Computed values

* tetragonal TiAu₄Zn₃ [P4/mmm]: optB86b-vdW density of states N(E) averaged over approximately EF ± 0.4 eV 0.512 states/eV per atom
* tetragonal HfTiSb [P4/nmm], point defect In_{Sb}, 1/8 substitution: DFT (r2SCAN) density of states N(E) averaged over approximately EF ± 0.4 eV 0.609 states/eV per atom
* (1 0 0)-oriented monoclinic SrGeV₂O₈ surface [C2/m], 8.4 Å slab: hybrid DFT (HSE06) surface energy σ 1.87 J m-2
* YSc2ZrSb2 [I4mm], neutral Sb vacancy (next to 4 Sc, 4 Y and 1 Zr), 30-atom cell: DFT (PBEsol) density of states N(E) averaged over approximately EF ± 0.4 eV 1.100 states/eV per atom
* CdZn3S3Se [P3m1], neutral Zn vacancy (site 5 of 6), 48-atom cell, from the pure elements: MACE-MPA-0 (machine-learned potential) E_form 3.15 eV
* (1 0 0)-oriented orthorhombic CrIr surface [Pmma], 8.3 Å slab: DFT (r2SCAN) work function Φ 5.01 eV
* monoclinic Cu₃Ga₃Se₂Te₄ [C2]: hybrid DFT (HSE06) calculated largest Eg near the Fermi energy 1.274 eV, calculated energy gap between occupied and unoccupied states 1.274 eV
* (112̄0)-oriented trigonal MgCuAs surface [P3m1], 6.2 Å slab: DFT (r2SCAN) ⟨dNN⟩ 2.453 angstrom, film thickness t from the outermost nuclear positions 4.855 angstrom, shortest interatomic distance 2.306 angstrom
* (1 0 0)-oriented monoclinic BaVAs₂O₈ surface [C2/m], 12.3 Å slab: CHGNet 0.3.0 (machine-learned potential) surface energy σ 0.59 J m-2
* trigonal TaV₃Ga₂C₂ [P3m1]: hybrid DFT (HSE06) density of states N(E) averaged over approximately EF ± 0.2 eV 0.430 states/eV per atom
* (1 1 0)-oriented cubic MgRh₂Si surface [Fm3̄m], 4.2 Å slab: DFT (r2SCAN) work function Φ 4.25 eV
* monoclinic strontium tungstate [C2/c], point defect Pb_{Sr}, 1/4 substitution: DFT (r2SCAN) substitution energy 4.82 eV